Computed values

Ba1 Cd2 Sr1 in R3m by DFT-PBEsol (remark: without LO-TO splitting) -> highest phonon wavenumber at q = 0 (without LO–TO splitting) 132 cm^-1
Ni1 Sc1 in Pm-3m by DFT-r2SCAN (remark: without LO-TO splitting) -> highest phonon wavenumber at q = 0 (without LO–TO splitting) 202 cm^-1
N1 Y5 in R-3m by DFT-PBEsol (remark: without LO-TO splitting) -> highest phonon wavenumber at q = 0 (without LO–TO splitting) 386 cm^-1
Br1 Cs1 I1 Rb1 in P4/mmm by DFT-PBEsol (remark: without LO-TO splitting) -> highest phonon wavenumber at q = 0 (without LO–TO splitting) 85 cm^-1
Fe1 Pd1 Pt1 Te6 in P312 by MACE-MPA-0 (machine-learned potential) (remark: without LO-TO splitting) -> highest phonon wavenumber at q = 0 (without LO–TO splitting) 181 cm^-1
Cu2 Pb1 S2 Te1 in Imm2 by MACE-MPA-0 (machine-learned potential) (remark: doubtful: it relaxed to a cell whose proportions differ from the given one's by over 8%; without LO-TO splitting) -> highest phonon wavenumber at q = 0 (without LO–TO splitting) 272 cm^-1
Bi1 La1 O4 in C2/c by MACE-MPA-0 (machine-learned potential) (remark: without LO-TO splitting) -> highest phonon wavenumber at q = 0 (without LO–TO splitting) 567 cm^-1
CaScMn2Ge2 in P-3m1 by MACE-MPA-0 (machine-learned potential) (remark: without LO-TO splitting) -> highest phonon wavenumber at q = 0 (without LO–TO splitting) 218 cm^-1